Calculated properties

When the reaction Ru(EtCp)2 → C14H17Ru* + H* (by C-H scission; Ru(EtCp)2 = bis(ethylcyclopentadienyl)ruthenium) at a full inhibitor layer of (dimethylamino)dimethyl(3,3,3-trifluoropropyl)silane (bound by SiMe2(C2H4CF3)(NMe2) → SiC7H15NF3* + ½ H2; 1.9 per nm²), less one molecule per cell, on bare Ru(0001) (1.57 nm² cell) is calculated with optB88-vdW//r2SCAN+rVV10 (remark: not checked against measurements), the reaction energy (from the separated reactants to the adsorbed products) is -1.26 eV. We ran transition-state theory on r2SCAN+rVV10 on HfCl4 adsorbed on a full inhibitor layer of phenol (bound by phenol → C6H5O* + ½ H2; 2.7 per nm²), less one molecule per cell, on clean tungsten (110) surface (cell footprint 1.48 nm², gas pressure set to 10 Pa) (remark: not checked against measurements; with estimated vibrations) and found that its log10 of the equilibrium fractional coverage by the intact molecule, ignoring reactions (250 °C) is 0.0. When the reaction Co(CO)3(NO) → Co(CO)2(NO)* + CO at a full inhibitor layer of (dimethylamino)trimethylsilane (bound by SiMe3(NMe2) + H* → SiC3H9* + C2H7N; 2.8 per nm²), less one molecule per cell, on amorphous SiO2 surface bearing 4.1 OH groups per nm² (simulation cell cross-section 1.45 nm²) is calculated with optB88-vdW//r2SCAN+rVV10 (remark: not checked against measurements; one patch of a glass that a learned potential made; the slab has a lower form), the reaction energy (from the separated reactants to the adsorbed products) is 0.63 eV and the reaction energy (from the separated reactants to the separated products) is 0.78 eV. When the reaction Ru(PhEt)(Et-chd·H)* + H2 → RuH(PhEt)(Et-chd·H)* + H* (with that H on an atom that held the fragment) on amorphous HfO2 with 6.7 OH per nm², carrying the product of O-H* + Ru(PhEt)(Et-chd) → O-Ru(PhEt)(Et-chd·H)* (1.19 nm² cell) is calculated with rev-vdW-DF2//r2SCAN+rVV10 (remark: not checked against measurements; a lower path may exist; one patch of a glass that a learned potential made; the precursor's own reaction is doubtful), the activation barrier (from the adsorbed state) is 1.36 eV and the transition-state energy (relative to the separated reactants) is 1.21 eV. When the reaction MoO2(acac)2 → C10H13MoO6* + H* (by C-H scission, on the surface's metal atoms; MoO2(acac)2 = bis(acetylacetonato)dioxomolybdenum) at a full inhibitor layer of aniline (bound by aniline → C6H6N* + ½ H2; 4.5 per nm²), less one molecule per cell, on clean (100)-oriented TiN surface (simulation cell cross-section 1.78 nm²) is calculated with r2SCAN+rVV10 (remark: not checked against measurements; from a constrained structure, not a true saddle; its electronic state is in doubt; other bonds change too), the activation barrier (from the adsorbed state) is 1.08 eV. We ran transition-state theory on optB88-vdW//r2SCAN+rVV10 on the reaction SiH(NMe2)3 → Si(NMe2)3* + H* (SiH(NMe2)3 = tris(dimethylamino)silane) at a full inhibitor layer of butanethiol (bound by BuSH → C4H9S* + ½ H2; 6.1 per nm²), less one molecule per cell, on clean copper (111) surface (cell footprint 1.48 nm², gas pressure set to 10 Pa) (remark: not checked against measurements; a surface atom is drawn up, over an unknown barrier; from a constrained structure, not a true saddle; the final products' energy is unknown; with estimated vibrations) and found that its log10 of the net rate per site in s⁻¹, ignoring competing reactions (150 °C) is -31.4, its log10 of the net rate per site in s⁻¹, ignoring competing reactions (250 °C) is -25.8 and its log10 of the net rate per site in s⁻¹, ignoring competing reactions (350 °C) is -22.0.